Computed values

Q: What does hybrid DFT (HSE06) give for hafnium in an interstitial position (Hf$_\text{i}$) in diamond cubic Si in Fd$\bar{3}$m, #227 (charge +2, spin 1, about C3v symmetry, nucleus: Hf with 10 Si at 2.52 to 2.85 Å, part of the defect and with the most spin) (remark: the ground state is unsure)?
A: The net spin on the atom (in its Voronoi cell) is 0.605 electrons, the net s spin on the atom (in its PAW sphere) is 0.003 electrons, the net p spin on the atom (in its PAW sphere) is 0.005 electrons and the net d spin on the atom (in its PAW sphere) is 0.453 electrons.

Task: estimate the DFT (r2SCAN) result for H at the Σ3 (112)[1-10] symmetric tilt grain boundary in bcc Mo (most stable interstitial site, one solute atom per 0.73 nm²) (remark: this method missed its lab check).
Answer: segregation energy from an interstitial site in bulk Mo (negative if bound) -0.56 eV

Task: estimate the hybrid DFT (HSE06) result for oxygen vacancy near the a-HfO$_2$/a-Al$_2$O$_3$ interface (interface 2, depth 0.5 Å into a-HfO$_2$, CN(Al) = 1, CN(Hf) = 3) (remark: one site in one model; a metastable level; not converged with the cell's size; this method missed its lab check; includes rebonding).
Answer: vertical level above valence band of amorphous HfO2 (charge -1 to -2) 5.62 eV, relaxation energy after the vertical transition (charge -1 to -2) 1.77 eV, vertical level above valence band of amorphous HfO2 (charge -2 to -1) 2.89 eV, relaxation energy after the vertical transition (charge -2 to -1) 0.96 eV and mass-weighted displacement ΔQ between the charge states (-1/-2) 15.0 amu^½ Å

Task: estimate the PBEsol + Boltzmann transport with a constant mean free path result for LaPd$_2$Ga$_3$ in P6/mmm, #191 (crystal structure from r2SCAN) (remark: not checked against measurements).
Answer: transverse orbital magnetoresistance Δρ/ρ (averaged over three axes, with field times mean free path at 100 T nm) 3.4 %, transverse orbital magnetoresistance Δρ/ρ (averaged over three axes, with field times mean free path at 1000 T nm) 61 %, longitudinal orbital magnetoresistance Δρ/ρ (averaged over three axes, with field times mean free path at 100 T nm) 1.4 % and longitudinal orbital magnetoresistance Δρ/ρ (averaged over three axes, with field times mean free path at 1000 T nm) 18 %

Task: estimate the HSE06-D3(BJ)//r2SCAN+rVV10 result for the reaction EtI → I* + C2H5* (EtI = iodoethane) on a-HfO$_2$ with a surface OH coverage of 6.7 per nm² (1.19 nm² periodic slab model) (remark: not checked against measurements; one patch of a glass that a learned potential made).
Answer: reaction energy (from the separated reactants to the adsorbed products) -1.61 eV

Q: What does r2SCAN with half a core hole give for an O atom (neighbours Ga at 1.84 Å (which has 5 O), Zn at 2.05 Å (6 O), In at 2.09 Å (5 O)) in amorphous-phase InGaZnO$_4$ (undefected host, quenched structure no. 2, broadening width 1 eV, energies corrected to reproduce the experimental peak in ZnO) (remark: such values missed their lab check; a learned potential made the glass)?
A: The onset of the O K-edge absorption (where the cross-section reaches 0.25 Mb) is 531.51 eV, the centroid of the O K-edge absorption (over 528 to 548 eV) is 538.84 eV, the peak energy of the O K-edge absorption (1st of 3 peaks) is 534.7 eV, the peak energy of the O K-edge absorption (2nd of 3 peaks) is 540.1 eV and the peak energy of the O K-edge absorption (3rd of 3 peaks) is 542.4 eV.

Q: What does r2SCAN+rVV10 give for a freestanding Hf$_{0.5}$Zr$_{0.5}$O$_2$ membrane with (011) faces and 8 cation layers, derived from the polar oIII polymorph (Pca2_1) (spontaneous polarization along c, Hf and Zr on alternating atomic planes, 1 F⁻ per 37 Å² added at the positive surface with an equal number of O exchanged for F at the negative one) (remark: not checked against measurements)?
A: The mean bond length of F bound to 2 cations (at the polarization's negative face) is 2.20 Å, the mean Bader charge of F bound to 2 cations (at the polarization's negative face) is -0.79 e, the mean bond length of O bound to 2 cations (at the polarization's negative face) is 2.03 Å, the mean Bader charge of O bound to 2 cations (at the polarization's negative face) is -1.28 e, the mean bond length of O bound to 3 cations (at the polarization's negative face) is 2.11 Å and the mean Bader charge of O bound to 3 cations (at the polarization's negative face) is -1.31 e.

Q: What does PBEsol + Landauer transport give for the Al-doped Σ13 (510)[001] symmetric tilt GB in fcc Cu (occupying Cu lattice sites, 3.07 solutes per nm²) (remark: the same calculation in r2SCAN missed its lab check on pure metals' clean boundaries; may not be converged)?
A: The specific resistance added to the clean boundary's is 0.038 fΩ m², the specific resistance is 0.150 fΩ m², the mean electron reflection probability is 14.5 % and the Landauer conductance per area is 0.9684 ×10¹⁵ S/m².